DFT results

HISS run on O-site F dopant in a-InGaZnO4 (remark: a learned potential made the glass; not checked against measurements; some of the neutral vacancies are shallow in r2SCAN, and may ionise in a larger cell) finished: standard deviation over sites of the Fermi level, counted upwards from the conduction band minimum, at which the ion takes two electrons and parts into a neutral O vacancy and a distant ion (charge +1) = 0.25 eV
HSE06 (relaxed in HSE06) run on F on O's site in amorphous In-Ga-Zn oxide (In:Ga:Zn = 2:3:1) (remark: a learned potential made the glass; not checked against measurements; some of the neutral vacancies are shallow in r2SCAN, and may ionise in a larger cell) finished: standard deviation over sites of the Fermi level, counted upwards from the conduction band minimum, at which the ion takes two electrons and parts into a neutral O vacancy and a distant ion (charge +1) = 0.28 eV
hybrid DFT (HSE06) run on F on O's site in amorphous In2O3 (remark: a learned potential made the glass; not checked against measurements; the sites that gave a value needn't be typical; some of the neutral vacancies are shallow in r2SCAN, and may ionise in a larger cell) finished: standard deviation over sites of the Fermi level, counted upwards from the conduction band minimum, at which the ion takes two electrons and parts into a neutral O vacancy and a distant ion (charge +1) = 0.23 eV
hybrid DFT (HSE06) run on fluorine incorporated in place of oxygen in an amorphous oxide of In, Ga and Zn in the atomic ratio 4:1:1 (remark: a learned potential made the glass; not checked against measurements; the sites that gave a value needn't be typical; some of the neutral vacancies are shallow in r2SCAN, and may ionise in a larger cell) finished: standard deviation over sites of the Fermi level, counted upwards from the conduction band minimum, at which the ion takes two electrons and parts into a neutral O vacancy and a distant ion (charge +1) = 0.10 eV
HISS run on chlorine incorporated in place of oxygen in an amorphous oxide of In, Ga and Zn in the atomic ratio 1:1:2 (remark: a learned potential made the glass; not checked against measurements; the sites that gave a value needn't be typical) finished: standard deviation over sites of the Fermi level, counted upwards from the conduction band minimum, at which the ion takes two electrons and parts into a neutral O vacancy and a distant ion (charge +1) = 0.29 eV
DD-PBE0 run on fluorine incorporated in place of oxygen in an amorphous oxide of In, Ga and Zn in the atomic ratio 5:1:6 (remark: a learned potential made the glass; not checked against measurements; some of the neutral vacancies are shallow in r2SCAN, and may ionise in a larger cell) finished: standard deviation over sites of the Fermi level, counted upwards from the conduction band minimum, at which the ion takes two electrons and parts into a neutral O vacancy and a distant ion (charge +1) = 0.29 eV